When KHgCoCl6 in C2 is calculated with HSE06, the calculated E<sub>g</sub> is 2.32 eV.
We ran HSE06 on Ca3Mn2CmO8 in P4mm and found that its calculated E<sub>g</sub> is 0.00 eV.
We ran HSE06 on Sr2RhH5 in I4mm and found that its calculated E<sub>g</sub> is 1.12 eV.
When MgZr<sub>2</sub>Sn in P4/mmm is calculated with r²SCAN, the calculated E<sub>g</sub> is 0.00 eV.
We ran r²SCAN on FeCo2 in C2/m and found that its calculated E<sub>g</sub> is 0.00 eV.
When Tl<sub>2</sub>Cu<sub>2</sub>NpS<sub>4</sub> in C2/m is calculated with HSE06, the calculated E<sub>g</sub> is 1.40 eV.
When K<sub>2</sub>ReBr<sub>4</sub>F<sub>2</sub> in C2/m is calculated with HSE06, the calculated E<sub>g</sub> is 2.68 eV.
When KMnTe<sub>2</sub> in I-4m2 is calculated with HSE06, the calculated E<sub>g</sub> is 0.00 eV.
We ran HSE06 on SrInN in P4/nmm and found that its calculated E<sub>g</sub> is 0.00 eV.
When Sc<sub>2</sub>AsP in P6<sub>3</sub>/mmc is calculated with HSE06, the calculated E<sub>g</sub> is 0.00 eV.
When CaMgCdF6 in P42nm is calculated with HSE06, the calculated E<sub>g</sub> is 7.13 eV.
When Na<sub>2</sub>CaLaF<sub>8</sub> in Pmmm is calculated with HSE06, the calculated E<sub>g</sub> is 0.00 eV.
When AcUPO2 in Cmcm is calculated with r²SCAN, the calculated E<sub>g</sub> is 0.23 eV.
We ran HSE06 on C<sub>10</sub>H<sub>22</sub>CoN<sub>4</sub>O<sub>16</sub>P<sub>4</sub> in P-1 and found that its calculated E<sub>g</sub> is 5.08 eV.
When BiSbI<sub>6</sub> in C2 is calculated with HSE06, the calculated E<sub>g</sub> is 2.62 eV.
We ran r2SCAN+rVV10 on CeCI in C2/m and found that its calculated E<sub>g</sub> is 0.07 eV.
When MnIrO<sub>4</sub> in I4<sub>1</sub>md is calculated with HSE06, the calculated E<sub>g</sub> is 0.00 eV.
We ran HSE06 on Rh<sub>2</sub>FeSi in I4/mmm and found that its calculated E<sub>g</sub> is 0.00 eV.
When Cs<sub>4</sub>Rb<sub>2</sub>ZnFeO<sub>5</sub> in Cm is calculated with HSE06, the calculated E<sub>g</sub> is 2.45 eV.
When RbLiGeF<sub>6</sub> in P312 is calculated with HSE06, the calculated E<sub>g</sub> is 8.71 eV.
When La6PuO12 in R-3 is calculated with HSE06, the calculated E<sub>g</sub> is 2.75 eV.
When MgRhCu<sub>2</sub> in F-43m is calculated with r²SCAN, the calculated E<sub>g</sub> is 0.00 eV.
We ran HSE06 on C<sub>16</sub>H<sub>10</sub>Cl<sub>2</sub>N<sub>2</sub>O<sub>4</sub> in P2<sub>1</sub>/c and found that its calculated E<sub>g</sub> is 1.81 eV.
We ran HSE06 on Sc4Ti3O12 in P-1 and found that its calculated E<sub>g</sub> is 4.53 eV.
We ran HSE06 on K<sub>3</sub>MnCl<sub>5</sub> in I4/mcm and found that its calculated E<sub>g</sub> is 5.66 eV.
When AgTe<sub>4</sub>Se<sub>7</sub> in Cm is calculated with r2SCAN+rVV10, the calculated E<sub>g</sub> is 0.00 eV.
Measurements on AgGaP2Se6 (Pbca) find a band gap of 2.6 eV (α, orthorhombic). We ran HSE06 on AgGaP<sub>2</sub>Se<sub>6</sub> in Pbca and found that its calculated E<sub>g</sub> is 2.49 eV.
We ran r²SCAN on Mg5Ga3 in Fmmm and found that its calculated E<sub>g</sub> is 0.00 eV.
We ran HSE06 on Ba<sub>3</sub>BiFe<sub>2</sub>O<sub>9</sub> in P-3m1 and found that its calculated E<sub>g</sub> is 0.00 eV.
When Cs4AuH3 in Pmmm is calculated with HSE06, the calculated E<sub>g</sub> is 2.39 eV.
We ran r²SCAN on Ag2AuAsS4 in I-4 and found that its calculated E<sub>g</sub> is 0.26 eV.
We ran HSE06 on V<sub>2</sub>O<sub>3</sub>F in Amm2 and found that its calculated E<sub>g</sub> is 2.00 eV.